Computed values

| formula | space group | case | theory | remark | formation energy E$_{f}$ [eV] |
|---|---|---|---|---|---|
| Zr$_{2}$CS MAX phase | - | neutral vacancy on the C sublattice, 32-atom supercell, referenced to the pure elements | PET-MAD-S 1.6 (machine-learned potential) | - | 2.74 |
| antiperovskite Ca$_{3}$SnO | No. 221 | neutral vacancy on the Sn sublattice, 35-atom supercell, referenced to the pure elements | r2SCAN+rVV10 | - | 4.74 |
| HfSnS$_{2}$Se$_{2}$ | No. 10 | neutral Sn self-interstitial, 24-atom supercell, referenced to the pure elements | DFT (LDA) | doubtful: it includes the strain energy of another functional's geometry | -0.67 |
| LiNbO3-type LiTaO$_{3}$ | - | neutral Li antisite on the Ta site, 40-atom supercell, referenced to the pure elements | r2SCAN+D3(BJ) | - | 13.52 |
| Zr$_{2}$CN | No. 164 | neutral vacancy on the Zr sublattice (next to 6 C), 36-atom supercell, referenced to the pure elements | DFT-PBEsol | doubtful: it includes the strain energy of another functional's geometry | 9.04 |
| Cu2CdSnO4 | P312 | neutral O vacancy (4-fold site), 24-atom cell, from the pure elements | DFT-r2SCAN | doubtful: it includes the strain energy of another functional's geometry | 3.61 |
| InGaNAs | No. 160 | neutral N self-interstitial, biaxially strained by -1% in the (0001) plane (ordered-cell indices), supercell of 28 atoms, chemical potentials of the pure elements | PET-MAD-S 1.6 (machine-learned potential) | - | 2.70 |
| TaNbN2 | Imm2 | neutral N vacancy, 32-atom cell, from the pure elements | DFT (LDA) | - | 5.33 |
| ordered Mg$_{0.5}$Zn$_{0.5}$O | No. 115 | neutral vacancy on the Zn sublattice, 32-atom supercell, referenced to the pure elements | revPBE | doubtful: it includes the strain energy of another functional's geometry | 6.06 |
| ordered WS$_{1.5}$Te$_{0.5}$ | No. 156 | neutral W self-interstitial, 24-atom supercell, referenced to the pure elements | PBE+D3(BJ) | - | 4.30 |
| Hf2Si2PI | P4mm | neutral P vacancy, 24-atom cell, from the pure elements | DFT-r2SCAN | doubtful: it includes the strain energy of another functional's geometry | 2.26 |
| InAlO3 | R32 | neutral In-on-Al antisite, 40-atom cell, from the pure elements | SevenNet-0 (machine-learned potential) | - | 3.70 |
| Mg4CdZnO6 | P-3m1 | neutral Cd-on-Mg antisite (site 2 of 2), 48-atom cell, from the pure elements | DFT-PBE | doubtful: it includes the strain energy of another functional's geometry | 4.24 |
| InGa$_{3}$B$_{2}$P$_{6}$ | No. 156 | neutral interstitial H atom, 36-atom supercell, referenced to the pure elements | DFT-PBEsol | - | -0.04 |
| Cd4S3Se | P-43m | neutral S-on-Se antisite, 32-atom cell, from the pure elements | PET-OMAD-S (machine-learned potential) | - | -0.16 |
| ordered Mg$_{0.75}$Zn$_{0.25}$Se | No. 166 | neutral Mg antisite on the Zn site, 32-atom supercell, referenced to the pure elements | PET-OMat-S (machine-learned potential) | - | -1.73 |
| TiTaC2 | R-3m | neutral Ti vacancy, 32-atom cell, from the pure elements | PET-OMat-S (machine-learned potential) | - | 6.76 |
| ordered Al$_{0.75}$Ga$_{0.25}$N | No. 221 | neutral vacancy on the Ga sublattice, 32-atom supercell, referenced to the pure elements | SevenNet-l3i5 (machine-learned potential) | - | 4.16 |
| Zr$_{4}$Co$_{4}$BiSb$_{3}$ | No. 215 | neutral Co self-interstitial, 24-atom supercell, referenced to the pure elements | PET-OMat-S (machine-learned potential) | - | 1.52 |
| MgO | Fm-3m | neutral O vacancy, 32-atom cell, O-rich | DFT-r2SCAN | - | 7.54 |
| HfZrGe$_{2}$O$_{8}$ | No. 82 | neutral Hf antisite on the Ge site (site 2 of 2), 24-atom supercell, referenced to the pure elements | PET-OMat-S (machine-learned potential) | - | -5.11 |
| ordered Si$_{0.625}$Ge$_{0.375}$ | No. 1 | neutral vacancy on the Si sublattice (site 2 of 5), 32-atom supercell, Ge-rich conditions | SCAN | doubtful: it includes the strain energy of another functional's geometry | 3.45 |
| NaSnP | No. 186 | neutral Sn antisite on the Na site, 24-atom supercell, referenced to the pure elements | DFT-r2SCAN | - | 2.21 |
| ZrO$_{2}$ | No. 137 | neutral vacancy on the O sublattice, 24-atom supercell, O-rich conditions | DFT-PBEsol | - | 5.94 |
| SnGeS2Se2 | C2/m | neutral Se vacancy, 36-atom cell, from the pure elements | rev-vdW-DF2 | - | 0.99 |
| WSTe | No. 156 | neutral vacancy on the W sublattice (site 1 of 4), 36-atom supercell, referenced to the pure elements | DFT-PBE | doubtful: it includes the strain energy of another functional's geometry | 1.61 |
| cubic perovskite RbMgF$_{3}$ | - | neutral vacancy on the Mg sublattice, 40-atom supercell, referenced to the pure elements | PBE+D3(BJ) | doubtful: it includes the strain energy of another functional's geometry | 12.62 |
| MnGa4 | Im-3m | neutral Ga vacancy, 30-atom cell, Mn-rich | TPSS | doubtful: it includes the strain energy of another functional's geometry | 1.47 |
| ZrPtSi | Pnma | neutral Pt vacancy, 24-atom cell, from the pure elements | DFT-PBE | - | 3.05 |
| Ba2ZrPbO6 | Fm-3m | neutral Pb-on-Ba antisite, 40-atom cell, from the pure elements | DFT-PBE | doubtful: it includes the strain energy of another functional's geometry | 4.21 |
| Hf$_{3}$SnSe$_{8}$ | No. 164 | neutral vacancy on the Se sublattice (next to 3 Hf), 36-atom supercell, referenced to the pure elements | rev-vdW-DF2 | doubtful: it includes the strain energy of another functional's geometry | 1.95 |
| Al$_{2}$TaNbN$_{4}$O$_{2}$ | No. 1 | neutral vacancy on the N sublattice (site 4 of 4), 30-atom supercell, referenced to the pure elements | WC | doubtful: it includes the strain energy of another functional's geometry | 4.54 |